Relaxed structures from a DFT study of interstitial H near the interface of HfO2 on Ga-terminated GaAs(001)

They can include metastable forms and reference structures, such as a clean host or a free molecule. Learned potentials proposed many of the starting structures, and made any amorphous part.

A periodic cell (As40Ga48H3Hf38O87, charge +1), relaxed in HSE06:
216
Lattice="11.3358 0 0 0 11.3358 0 0.2078 -0.655 27.7449" pbc="T T T"
Ga 5.497 8.313 0.225
Ga 3.373 10.873 0.199
Ga 8.453 0.156 0.401
Ga 11.074 3.05 0.375
Ga 5.861 2.857 0.493
Ga 2.499 5.565 0.468
Ga 0.417 8.188 0.578
Ga 8.705 5.591 0.789
As 4.375 1.304 1.636
As 7.175 9.724 1.593
As 10.009 1.367 1.811
As 4.217 6.889 1.76
As 1.699 9.839 1.774
As 1.346 4.072 1.907
As 7.171 4.212 2.009
As 10.152 7.047 2.015
Ga 0.186 11.245 3.142
Ga 5.811 11.201 3.098
Ga 2.942 2.674 3.159
Ga 8.62 8.504 3.219
Ga 8.601 2.713 3.317
Ga 5.696 5.647 3.281
Ga 2.926 8.351 3.26
Ga 0.116 5.558 3.415
As 1.543 1.299 4.616
As 7.17 1.261 4.624
As 4.321 4.133 4.613
As 7.187 7.049 4.62
As 4.38 9.817 4.58
As 10.073 9.882 4.607
As 9.991 4.135 4.729
As 1.558 6.981 4.738
Ga 2.953 -0.131 6.034
Ga 5.77 2.725 6.025
Ga 5.775 8.436 6.05
Ga 8.634 -0.088 6.056
Ga 0.123 2.708 6.065
Ga 2.966 5.546 6.105
Ga 8.558 5.589 6.075
Ga 0.101 8.427 6.067
As 4.367 1.304 7.43
As 10.005 7 7.45
As 7.201 9.834 7.447
As 10.042 1.314 7.489
As 1.532 4.121 7.464
As 7.167 4.145 7.487
As 4.384 6.995 7.481
As 1.528 9.819 7.493
Ga 0.093 5.551 8.828
Ga 0.103 -0.106 8.927
Ga 5.785 -0.091 8.862
Ga 2.983 2.727 8.853
Ga 8.619 2.729 8.905
Ga 5.774 5.582 8.925
Ga 2.947 8.389 8.913
Ga 8.585 8.407 8.862
As 1.592 1.328 10.269
As 7.194 1.293 10.304
As 4.353 4.139 10.31
As 10.039 4.178 10.296
As 1.516 6.903 10.26
As 7.19 7.03 10.318
As 4.392 9.833 10.295
As 9.954 9.813 10.293
Ga 0.219 2.787 11.641
Ga 11.371 8.312 11.583
Ga 2.998 -0.068 11.71
Ga 5.79 2.722 11.701
Ga 8.617 5.614 11.7
Ga 8.503 -0.176 11.794
Ga 2.909 5.512 11.754
Ga 5.793 8.459 11.769
As 10.114 1.334 12.908
As 1.529 9.702 12.864
As 7.195 4.209 13.103
As 4.357 6.99 13.074
As 4.409 1.354 13.185
As 9.982 7.003 13.156
As 1.534 4.092 13.258
As 7.085 9.799 13.366
Ga 11.207 10.886 14.089
Ga 8.621 2.633 14.245
Ga 2.775 8.271 14.39
Ga 5.585 5.439 14.473
Ga 0.276 5.808 14.483
Ga 6.018 0.308 14.73
Ga 3.266 2.95 14.651
Ga 8.741 8.491 14.686
O 7.57 1.304 14.92
O 9.855 9.943 14.956
O 1.615 6.977 15.056
O 4.282 4.365 15.306
H 3.293 9.284 15.476
O 0.613 -0.145 15.759
O 9.082 2.966 16.033
O 3.137 1.974 16.169
O 5.977 5.999 16.188
O 11.14 5.409 16.258
O 8.249 7.751 16.343
O 5.867 0.762 16.547
O 10.894 8.089 16.505
O 5.518 9.011 16.714
Hf 7.865 1.458 17.008
Hf 10.51 10.172 16.958
Hf 1.709 0.887 17.073
Hf 1.37 6.953 17.122
O 3.441 7.192 17.057
O 8.804 -0.193 17.201
O 0.79 2.731 17.184
O 3.393 -0.246 17.327
Hf 10.431 3.804 17.288
Hf 4.231 5.217 17.252
Hf 6.464 7.516 17.423
O 2.208 5.116 17.654
Hf 3.776 9.171 17.682
O 1.683 8.932 17.77
Hf 9.732 7.327 17.915
Hf 4.601 1.417 18.02
O 11.411 0.243 18.214
O 4.08 3.471 18.29
O 9.257 5.301 18.284
O 6.611 2.068 18.581
O 9.216 2.326 18.555
O 5.317 6.127 18.685
O 10.313 9.147 18.751
Hf 1.973 3.541 18.888
O 0.194 6.909 18.874
O 7.904 7.817 18.883
O 2.477 1.541 19.002
O 11.264 3.879 19.205
O 4.92 8.551 19.291
O 4.954 0.204 19.517
Hf 0.899 8.971 19.666
Hf 10.585 1.131 19.838
O 2.511 7.321 20.05
O 2.694 10.096 20.092
Hf 9.606 4.709 20.175
Hf 7.65 2.126 20.299
O 8.819 0.455 20.414
Hf 4.481 6.796 20.506
O 2.251 4.569 20.629
O 0.203 10.743 20.684
O 7.69 4.127 20.816
Hf 7.915 8.078 20.823
Hf 4.822 10.03 20.773
O 0.773 1.882 21.063
O 9.707 2.758 21.082
O 9.237 6.54 21.082
Hf 2.285 0.446 21.157
O 4.976 4.812 21.263
O 6.424 6.835 21.297
O 6.745 9.704 21.254
Hf 1.415 6.383 21.484
O 0.442 8.183 21.515
O 11.112 5.092 21.554
O 9.234 9.398 21.618
O 6.774 1.187 21.835
O 3.487 2.187 21.783
O 4.367 8.344 21.947
Hf 8.046 -0.376 22.247
O 4.096 -0.109 22.224
Hf 3.398 4.087 22.277
Hf 11.245 3.142 22.445
Hf 6.644 5.024 22.353
O 3.179 6.232 22.442
Hf 11.047 9.861 22.615
O 1.568 10.783 22.788
Hf 10.003 6.321 23.075
O 9.862 0.18 23.177
O 1.621 3.881 23.252
O 7.946 6.289 23.311
Hf 4.631 1.421 23.428
O 6.303 3.114 23.481
O 0.647 6.424 23.53
O 9.885 4.253 23.564
O 10.081 8.325 23.724
Hf 4.104 7.654 23.826
O 0.273 2 24.047
O 5.521 5.635 24.022
O 7.597 10.283 24.057
O 3.877 3.402 24.243
O 2.936 1.108 24.548
O 5.994 7.989 24.532
O 2.249 8.304 24.525
O 4.312 9.773 24.459
Hf 2.369 10.376 24.715
O 11.446 10.225 24.803
O 5.904 0.771 24.911
Hf 10.504 0.708 25.13
Hf 1.881 2.92 25.102
Hf 7.077 2.47 25.173
O 3.311 6.149 25.227
O 9.065 2.157 25.333
O 9.591 6.314 25.285
Hf 7.359 6.548 25.252
Hf 6.149 9.818 25.268
Hf 1.362 6.581 25.414
O 7.732 4.443 25.468
Hf 9.83 4.28 25.576
O 0.571 4.584 25.614
Hf 9.875 8.775 25.621
Hf 4.699 4.736 25.684
O 7.937 8.371 26.094
O 0.485 1.785 26.46
O 9.531 10.65 26.507
O 5.758 3.086 26.622
O 11.396 7.913 26.564
O 2.45 10.604 26.634
O 3.076 3.894 26.674
O 5.837 6.252 26.681
O 5.105 9.283 27.187
O 7.566 1.103 27.496
H 8.315 1.72 27.484
H 8.252 5.883 27.471
O 1.772 6.326 27.519
O 9.961 3.662 27.581

A periodic cell (As40Ga48H3Hf38O87, net moment 1 μB), relaxed in HSE06:
216
Lattice="11.3358 0 0 0 11.3358 0 0.2078 -0.655 27.7449" pbc="T T T"
Ga 3.312 10.806 0.233
Ga 5.432 8.246 0.257
Ga 8.38 11.266 0.292
Ga 11.048 3 0.375
Ga 2.556 5.453 0.472
Ga 5.173 3.417 0.614
Ga 0.453 8.084 0.604
Ga 8.699 5.553 0.787
As 4.392 1.231 1.634
As 7.182 9.56 1.639
As 9.884 1.292 1.71
As 4.2 6.82 1.804
As 1.656 9.784 1.797
As 1.352 3.979 1.901
As 7.156 4.116 1.917
As 10.155 6.981 2.034
Ga 5.823 11.107 3.08
Ga 0.09 11.212 3.09
Ga 2.937 2.567 3.155
Ga 8.56 2.643 3.268
Ga 5.74 5.558 3.26
Ga 2.915 8.309 3.274
Ga 8.608 8.398 3.264
Ga 0.12 5.474 3.402
As 1.485 1.228 4.597
As 7.149 1.204 4.614
As 4.312 4.071 4.592
As 4.368 9.768 4.594
As 10.044 9.832 4.611
As 9.961 4.064 4.702
As 1.539 6.925 4.737
As 7.169 6.967 4.658
Ga 0.098 2.656 6.049
Ga 5.749 2.673 6.01
Ga 2.915 11.155 6.018
Ga 8.612 -0.128 6.053
Ga 2.963 5.492 6.087
Ga 8.549 5.515 6.079
Ga 0.085 8.38 6.058
Ga 5.757 8.383 6.057
As 4.335 1.262 7.416
As 1.512 4.079 7.449
As 9.986 6.955 7.444
As 10.02 1.276 7.493
As 7.147 4.088 7.492
As 4.363 6.947 7.487
As 1.504 9.775 7.495
As 7.177 9.796 7.45
Ga 2.965 2.694 8.841
Ga 0.081 5.517 8.817
Ga 0.086 -0.137 8.925
Ga 5.756 -0.12 8.853
Ga 8.604 2.692 8.912
Ga 5.763 5.544 8.923
Ga 2.927 8.353 8.911
Ga 8.57 8.369 8.853
As 1.573 1.306 10.269
As 7.162 1.269 10.304
As 4.328 4.112 10.303
As 10.025 4.156 10.3
As 1.491 6.876 10.26
As 7.181 6.996 10.319
As 4.365 9.811 10.293
As 9.93 9.786 10.288
Ga 0.212 2.777 11.646
Ga 11.348 8.293 11.581
Ga 2.972 -0.087 11.715
Ga 5.772 2.717 11.703
Ga 2.889 5.489 11.747
Ga 8.613 5.595 11.716
Ga 5.775 8.435 11.749
Ga 8.478 -0.195 11.783
As 10.089 1.327 12.891
As 1.499 9.682 12.867
As 4.337 6.975 13.048
As 7.177 4.203 13.123
As 4.379 1.364 13.185
As 9.965 7.004 13.177
As 1.512 4.1 13.275
As 7.054 9.785 13.351
Ga 11.162 10.87 14.072
Ga 8.61 2.62 14.254
Ga 2.792 8.281 14.387
Ga 5.585 5.483 14.489
Ga 0.274 5.837 14.518
Ga 6.014 0.323 14.691
Ga 3.272 2.994 14.658
Ga 8.698 8.498 14.699
O 7.602 1.253 14.918
O 9.804 9.957 14.96
O 1.652 6.968 15.083
O 4.298 4.396 15.321
H 3.367 9.27 15.435
O 0.553 -0.113 15.735
O 9.045 2.973 16.047
O 3.122 2.042 16.187
O 5.944 6.097 16.194
O 11.08 5.454 16.276
O 8.226 7.796 16.372
O 5.826 0.852 16.484
O 10.918 8.134 16.495
O 5.498 9.122 16.837
Hf 1.65 0.933 17.026
Hf 7.826 1.463 17.022
Hf 10.473 10.198 16.957
O 0.772 2.786 17.136
Hf 1.422 7.029 17.143
O 3.317 -0.202 17.178
O 8.754 -0.184 17.222
O 3.483 7.278 17.179
Hf 10.402 3.831 17.288
Hf 4.235 5.269 17.27
Hf 6.405 7.582 17.501
O 2.206 5.155 17.631
O 1.697 8.996 17.789
Hf 9.737 7.33 17.877
Hf 3.791 9.334 17.873
Hf 4.547 1.402 17.951
O 11.364 0.304 18.188
O 4.072 3.489 18.278
O 9.269 5.319 18.309
O 6.548 1.99 18.635
O 9.16 2.351 18.573
O 5.347 6.086 18.72
O 10.301 9.161 18.741
Hf 1.987 3.567 18.853
O 0.212 6.949 18.863
O 7.929 7.812 18.896
O 2.47 1.542 18.959
O 4.911 -0.131 19.193
O 11.261 3.851 19.198
O 5.018 8.476 19.36
Hf 0.882 8.971 19.666
Hf 10.586 1.167 19.847
O 2.715 10.078 20.035
O 2.541 7.348 20.072
Hf 9.632 4.723 20.197
Hf 7.647 2.152 20.304
O 8.827 0.491 20.446
Hf 4.514 6.785 20.547
O 2.276 4.611 20.58
O 0.224 10.763 20.663
O 7.716 4.152 20.813
Hf 7.957 8.085 20.834
Hf 4.883 10.002 20.788
Hf 2.283 0.431 21.129
O 0.788 1.887 21.062
O 9.726 2.776 21.096
O 9.261 6.544 21.116
O 5.041 4.809 21.288
O 6.462 6.861 21.327
O 6.791 9.721 21.259
Hf 1.459 6.41 21.509
O 0.456 8.194 21.521
O 11.155 5.105 21.559
O 9.258 9.428 21.629
O 3.505 2.201 21.682
O 6.72 1.173 21.805
O 4.414 8.368 21.982
O 4.12 -0.072 22.127
Hf 3.418 4.09 22.214
Hf 8.068 -0.359 22.273
Hf 6.707 5.056 22.39
O 3.233 6.239 22.44
Hf 11.267 3.144 22.458
Hf 11.075 9.878 22.627
O 1.619 10.764 22.757
Hf 10.05 6.325 23.103
O 9.879 0.185 23.196
O 1.659 3.87 23.224
Hf 4.689 1.46 23.338
O 7.995 6.337 23.364
O 6.417 3.178 23.452
O 0.705 6.444 23.541
O 9.908 4.25 23.566
O 10.132 8.331 23.716
Hf 4.202 7.704 23.887
O 0.293 1.993 24.046
O 5.568 5.717 24.018
O 7.604 10.273 24.064
O 3.949 3.418 24.156
O 2.984 1.128 24.479
O 4.381 9.856 24.467
O 2.335 8.323 24.554
O 6.034 8.053 24.719
Hf 2.426 10.398 24.716
O 5.94 0.84 24.785
O 11.514 10.23 24.769
Hf 1.928 2.904 25.07
Hf 10.537 0.699 25.17
Hf 7.123 2.508 25.171
O 3.373 6.175 25.24
O 9.694 6.307 25.296
Hf 7.417 6.595 25.318
O 9.085 2.125 25.388
Hf 1.427 6.559 25.429
Hf 6.201 9.978 25.367
O 7.796 4.464 25.472
Hf 9.887 4.278 25.593
O 0.628 4.571 25.575
Hf 4.748 4.753 25.627
Hf 9.996 8.742 25.632
O 8.102 8.345 26.163
O 0.515 1.781 26.454
O 5.764 3.094 26.542
O 9.681 10.592 26.519
O 3.111 3.865 26.605
O 11.514 7.887 26.579
O 2.471 10.655 26.629
O 5.88 6.195 26.711
O 7.074 -0.092 27.05
O 4.975 9.162 27.232
H 8.294 5.886 27.473
O 1.807 6.226 27.537
O 10.05 3.711 27.583
H 6.358 0.118 27.669

A periodic cell (As40Ga48H3Hf38O87, charge -1), relaxed in HSE06:
216
Lattice="11.3358 0 0 0 11.3358 0 0.2078 -0.655 27.7449" pbc="T T T"
Ga 3.3 10.794 0.205
Ga 8.201 11.213 0.165
Ga 6.023 2.779 0.309
Ga 5.358 8.198 0.275
Ga 10.984 2.956 0.377
Ga 2.451 5.451 0.456
Ga 0.422 8.124 0.601
Ga 8.688 5.553 0.78
As 4.455 1.262 1.533
As 7.134 9.509 1.635
As 9.763 1.243 1.653
As 4.124 6.769 1.806
As 1.622 9.823 1.799
As 1.309 3.942 1.894
As 7.116 4.186 1.974
As 10.14 6.987 2.031
Ga 5.807 11.106 3.019
Ga 2.974 2.557 3.08
Ga 11.35 11.228 3.056
Ga 8.532 2.654 3.241
Ga 5.648 5.564 3.286
Ga 2.866 8.306 3.251
Ga 8.556 8.375 3.253
Ga 0.101 5.467 3.388
As 1.478 1.232 4.535
As 7.123 1.199 4.592
As 4.271 4.048 4.609
As 4.346 9.769 4.553
As 10.004 9.822 4.596
As 9.944 4.054 4.69
As 1.511 6.921 4.734
As 7.132 6.944 4.662
Ga 8.587 -0.128 6.031
Ga 0.1 2.651 6.013
Ga 5.731 2.652 6.001
Ga 0.051 8.379 6.043
Ga 5.732 8.393 6.033
Ga 2.884 11.147 5.974
Ga 2.934 5.491 6.086
Ga 8.524 5.496 6.068
As 4.305 1.245 7.399
As 1.487 4.074 7.445
As 9.959 6.948 7.432
As 7.154 9.798 7.439
As 10.011 1.274 7.468
As 7.126 4.073 7.488
As 4.345 6.951 7.474
As 1.483 9.773 7.476
Ga 5.734 -0.123 8.842
Ga 2.948 2.686 8.826
Ga 11.393 5.515 8.808
Ga 8.547 8.368 8.839
Ga 0.069 -0.138 8.907
Ga 8.596 2.684 8.898
Ga 5.748 5.545 8.908
Ga 2.907 8.354 8.896
As 1.474 6.874 10.249
As 1.557 1.303 10.261
As 7.149 1.264 10.293
As 4.314 4.108 10.289
As 10.008 4.152 10.295
As 7.166 6.994 10.313
As 4.349 9.807 10.288
As 9.914 9.783 10.275
Ga 0.202 2.776 11.64
Ga 11.333 8.292 11.572
Ga 2.96 -0.087 11.709
Ga 5.763 2.718 11.691
Ga 2.877 5.486 11.734
Ga 8.601 5.594 11.713
Ga 5.763 8.434 11.744
Ga 8.465 -0.199 11.776
As 10.078 1.325 12.885
As 1.487 9.678 12.858
As 4.327 6.968 13.038
As 7.164 4.203 13.121
As 4.372 1.367 13.177
As 9.955 7.003 13.175
As 1.502 4.103 13.269
As 7.044 9.782 13.35
Ga 11.156 10.869 14.067
Ga 8.602 2.622 14.25
Ga 2.789 8.281 14.379
Ga 5.579 5.491 14.494
Ga 0.269 5.841 14.522
Ga 6.008 0.328 14.689
Ga 3.269 3.002 14.652
Ga 8.69 8.497 14.707
O 7.602 1.25 14.912
O 9.802 9.954 14.954
O 1.653 6.968 15.082
O 4.293 4.402 15.32
H 3.385 9.271 15.41
O 0.556 -0.114 15.725
O 9.04 2.979 16.039
O 3.121 2.039 16.169
O 5.943 6.104 16.197
O 11.076 5.451 16.272
O 8.224 7.799 16.379
O 5.826 0.858 16.479
O 10.921 8.133 16.492
O 5.498 9.128 16.856
Hf 1.654 0.934 17.018
Hf 7.831 1.463 17.023
Hf 10.478 10.196 16.955
O 0.773 2.784 17.128
Hf 1.432 7.034 17.148
O 3.322 -0.203 17.167
O 8.758 -0.186 17.21
O 3.49 7.283 17.186
Hf 10.402 3.827 17.292
Hf 4.238 5.272 17.279
Hf 6.398 7.585 17.525
O 2.209 5.154 17.631
O 1.707 9.002 17.786
Hf 9.741 7.331 17.881
Hf 3.798 9.351 17.907
Hf 4.551 1.394 17.958
O 11.369 0.303 18.176
O 4.077 3.485 18.27
O 9.272 5.321 18.312
O 6.555 1.979 18.638
O 9.171 2.349 18.553
O 5.35 6.08 18.727
O 10.309 9.164 18.736
O 2.483 1.54 18.944
Hf 1.99 3.566 18.859
O 0.22 6.953 18.856
O 7.935 7.812 18.903
O 4.912 -0.159 19.179
O 11.268 3.863 19.189
O 5.038 8.467 19.374
Hf 0.895 8.972 19.668
Hf 10.593 1.153 19.845
O 2.729 10.077 20.032
O 2.552 7.352 20.07
Hf 9.634 4.724 20.205
Hf 7.66 2.149 20.311
O 8.832 0.481 20.427
O 2.292 4.615 20.573
Hf 4.525 6.783 20.576
O 0.237 10.76 20.651
O 7.726 4.146 20.834
Hf 7.96 8.08 20.847
Hf 4.897 9.994 20.81
O 0.804 1.889 21.039
Hf 2.303 0.437 21.136
O 9.738 2.765 21.075
O 9.268 6.543 21.119
O 5.05 4.808 21.295
O 6.471 6.855 21.346
O 6.803 9.725 21.263
O 11.164 5.098 21.548
Hf 1.464 6.407 21.508
O 0.469 8.195 21.511
O 9.269 9.425 21.627
O 3.509 2.212 21.68
O 6.743 1.179 21.805
O 4.428 8.37 22.002
O 4.149 -0.051 22.12
Hf 3.425 4.098 22.227
Hf 8.086 -0.359 22.286
Hf 6.703 5.038 22.429
O 3.24 6.243 22.436
Hf 11.276 3.13 22.454
Hf 11.09 9.875 22.623
O 1.64 10.764 22.744
Hf 10.055 6.311 23.114
O 9.911 0.198 23.152
O 1.656 3.877 23.209
Hf 4.714 1.486 23.352
O 7.998 6.32 23.383
O 6.385 3.169 23.471
O 9.914 4.234 23.54
O 0.716 6.437 23.526
O 10.151 8.322 23.707
Hf 4.212 7.724 23.933
O 0.335 1.975 24.028
O 5.559 5.704 24.039
O 7.659 10.257 24.065
O 3.924 3.43 24.169
O 3.006 1.131 24.479
O 4.358 9.845 24.471
O 2.312 8.329 24.554
O 11.52 10.24 24.742
Hf 2.431 10.409 24.722
O 5.971 0.843 24.767
O 6.047 8.041 24.764
Hf 1.936 2.909 25.066
Hf 10.54 0.701 25.156
Hf 7.137 2.512 25.226
O 9.122 2.149 25.281
O 3.357 6.193 25.261
O 9.739 6.261 25.277
Hf 7.422 6.581 25.348
Hf 1.412 6.581 25.421
Hf 6.223 10.016 25.377
O 7.812 4.449 25.492
Hf 9.914 4.244 25.575
O 0.641 4.561 25.561
Hf 10.001 8.773 25.618
Hf 4.727 4.752 25.667
O 8.174 8.272 26.19
O 0.481 1.791 26.448
O 5.679 3.124 26.542
O 9.677 10.617 26.493
O 3.076 3.872 26.627
O 11.51 7.922 26.573
O 2.432 10.693 26.633
O 5.881 6.161 26.734
O 6.864 -0.466 27.041
O 4.75 8.97 27.215
H 7.594 1.75 27.268
H 8.282 5.893 27.479
O 1.745 6.237 27.537
O 10.026 3.703 27.584
